compound & symmetry & system & method & remark & result \\
\hline
GeO2 (amorphous) & - & reaction Ge-O + H2 → Ge-H + H-O of one molecule with one Ge-O bond, at one 1.75 Å bond picked as typical, with the attacked Ge bonded to 4 O, and the leaving O to 2 Ge at an angle of 132° to the bond, with the molecule beside it, before it reacts & r²SCAN+rVV10 & a learned potential made the glass & distance from the attacked Ge to the leaving O 1.75 Å; distance from the attacked Ge to the molecule's attacking H 4.67 Å; distance from the molecule's attacking H to the transferred H 0.74 Å; distance from the leaving O to the transferred H 4.22 Å \\
dissociation of adsorbed HCOOH into adsorbed HCOO and H on Ru(10-15) & - & - & harmonic transition-state theory on optB88-vdW//rev-vdW-DF2 & the same calculation in rev-vdW-DF2 missed its lab check on barriers & log10 of the forward rate constant in s⁻¹ (200 °C) 11.3; log10 of the forward rate constant in s⁻¹ (300 °C) 11.8; log10 of the forward rate constant in s⁻¹ (400 °C) 12.2; log10 of the backward rate constant in s⁻¹ (300 °C, per site at unit coverages) -0.8; log10 of the reaction probability per collision from the gas (300 °C) 0.0 \\
short-circuited Rh(111)/wurtzite ZnO(0001)/Rh(111) capacitor & - & 8 cation planes thick, fcc Rh strained to fit the film, abrupt single-domain model & PBEsol on r²SCAN+rVV10 geometries & the same calculation in HSE06 missed its lab check; carriers spilled into the film in r2SCAN+rVV10, so barriers and fields reflect a pinned band edge, not the interface & electron barrier (interface that the polarization points away from) -0.61 eV; electron barrier (interface that the polarization points toward) 0.05 eV; hole barrier (interface that the polarization points away from) 1.31 eV; hole barrier (interface that the polarization points toward) 0.66 eV \\
prereaction complex for MoO2Br2(g) + SiH(NH2)3(g) → MoH(O)2Br(g) + SiBr(NH2)3(g) & - & singlet; second reactant: a molecular model of a hydride on nitride; surface modeled: silicon nitride & PBE0-D3(BJ)//ωB97X-D3(BJ) & not checked against measurements & enthalpy at 298 K relative to the separated reactants -66.9 kJ/mol \\
In-Ga-Zn oxide (amorphous, 1:3:2 metal atomic ratio) & - & O atom (bonded to 1 In, 1 Ga and 1 Zn; 3.81 Å from the defect) at interstitial H (charge -1; as a hydroxyl; nearest metals Ga at 2.4 Å, In at 2.7 Å, In at 2.8 Å, Ga at 3.1 Å and Zn at 3.4 Å) & r²SCAN & such values missed their lab check; a learned potential made the glass; metals trap two of the electrons, and in HSE06 such forms are almost never as stable as charge +1 & quadrupole coupling C_Q of ¹⁷O 5.21 MHz; field-gradient asymmetry η 0.59 \\
In-Ga-Zn oxide (amorphous, 4:2:3 metal atomic ratio) & - & O atom (bonded to 3 In; 2.90 Å from the defect) at an O vacancy (charge +2; the missing O was bonded to 1 In, 1 Ga and 1 Zn; nearest metals Zn at 2.2 Å, In at 2.2 Å, Ga at 2.3 Å, Zn at 3.3 Å and In at 3.4 Å) & r²SCAN & such values missed their lab check; a learned potential made the glass; the sign means little, as η is near 1 & quadrupole coupling C_Q of ¹⁷O 4.98 MHz; field-gradient asymmetry η 0.91 \\
hydroxylated alpha-Al2O3 (0001) surface with 15.3 bridging OH groups per square nanometre & - & reaction O-H* + MoF6 → O-MoF5* + HF (first ligand exchange), 1.37 nm² cell & transition-state theory on ωB97M-V//r²SCAN+rVV10 & r2SCAN+rVV10 missed its lab check on barriers & log10 of the rate of crossing the barrier in s⁻¹ (from the gas at 1 Torr, per free site, 400 °C) 4.3; log10 of the rate constant of crossing the barrier in s⁻¹ (from an intermediate, 100 °C) 10.2; log10 of the rate constant of crossing the barrier in s⁻¹ (from an intermediate, 200 °C) 11.0; log10 of the rate constant of crossing the barrier in s⁻¹ (from an intermediate, 300 °C) 11.5; log10 of the rate constant of crossing the barrier in s⁻¹ (from an intermediate, 400 °C) 11.8 \\
H/Si(111) & - & reaction H* + H* → H2(g) (recombinative desorption) at two neighbouring top atoms (Si-H and Si-H), 1.15 nm² cell & transition-state theory on RPBE//r²SCAN+rVV10 & r2SCAN+rVV10 missed its lab check on barriers & log10 of the rate constant of crossing the barrier in s⁻¹ (400 °C) -2.6; log10 of the rate constant of crossing the barrier in s⁻¹ (600 °C) 1.2; log10 of the rate constant of crossing the barrier in s⁻¹ (800 °C) 3.6; log10 of the rate constant of crossing the barrier in s⁻¹ (1000 °C) 5.2 \\
ZnSe & F-43m & Cd on Zn's site at the coherent twin boundary on (111), a rotation twin, charge 0 & HSE06 on r²SCAN geometries & not checked against measurements & segregation energy (on the site nearest the fault plane, negative if bound) -0.012 eV \\
2H-AlN & - & N-on-Al antisite defect, net spin 1 μB at charge -1 and 2 μB at charge -2 & HISS & - & mass-weighted displacement ΔQ between the charge states (-1/-2) 5.08 amu^½ Å; largest displacement of an atom between the charge states (-1/-2) 0.97 Å \\
gas-phase dissociative ionization e⁻ + ZrMeCl2 → ZrMeCl⁺ + Cl + 2 e⁻ & - & - & B2GP-PLYP-D3(BJ)//ωB97X-D3(BJ) & not checked against measurements & thermochemical threshold energy at 0 K 12.05 eV \\
reaction chain-C6* → 2 CCC* on Al/Ni-terminated NiAl(110) & - & chain-C6: a chain of bare carbon atoms & rev-vdW-DF2 & this method missed its lab check & activation barrier from the adsorbed reactant 1.44 eV \\
Ir(CH2CHCH2)(CO)3* + H* → Ir(CO)3* + CH3CHCH2* on Ir(111) & - & - & harmonic transition-state theory on RPBE//rev-vdW-DF2 & a bond is so stretched that an adsorbate may be little more than its pieces; a ligand is bound by another atom than usual; the saddle is only one stage's, and another may be higher; a lower path, on which other bonds change too, may exist; the barrier may be far too high, as the path may not begin at the reactant's lowest pose; DFT didn't follow the whole path & log10 of the forward rate constant in s⁻¹ (200 °C, per site at unit coverages) -2.9; log10 of the forward rate constant in s⁻¹ (300 °C, per site at unit coverages) 0.3; log10 of the forward rate constant in s⁻¹ (400 °C, per site at unit coverages) 2.5 \\
reduced-density amorphous InGaZnO4 (ρ = 5.24 g cm⁻³) & - & In atom (with a share of the trapped electrons; neighbours O at 2.12, 2.20, 2.30 and 2.44 Å; nearest metal Zn at 2.60 Å; 1.69 Å from the defect) at an O vacancy (charge 0; the missing O was bonded to 1 In, 1 Ga and 1 Zn; nearest metals Zn at 1.7 Å, In at 1.7 Å, Ga at 2.8 Å, In at 3.1 Å and Ga at 3.3 Å) & r²SCAN ΔSCF & not checked against measurements; a learned potential made the glass & core-level In 3d binding-energy shift (relative to its element's mean in the defect-free film) -0.37 eV \\
rutile (001) TiO2/GeO2 SL & - & 3 and 3 cation planes in turn, stress-free, space group Amm2, the ideal rutile cell's axes a ≤ b, single domain at 0 K and fixed strain & r²SCAN+rVV10 with PBEsol's Born charges and ε∞ & this method missed its lab check; the cell is polar, so this may be a frozen ferroelectric's response; undoped rutile TiO2 comes out much too soft & permittivity between fields of ±1 MV/cm (normal to the layers) 25.5; polarization induced by 1 MV/cm (normal to the layers) 2.17 μC/cm²; energy density stored at 1 MV/cm (normal to the layers) 1.08 J/cm³ \\
Al(acac)Cl2(ads) on IrAl(110) terminated by a mixed Al/Ir layer & - & acac: acetylacetonate & optB88-vdW//rev-vdW-DF2 & the same calculation in rev-vdW-DF2 missed its lab check on binding energies; some starts fell apart, so it may be short-lived & harmonic free energy of adsorption at 10 Pa (200 °C) -0.15 eV; harmonic free energy of adsorption at 10 Pa (300 °C) 0.19 eV; harmonic free energy of adsorption at 10 Pa (400 °C) 0.53 eV \\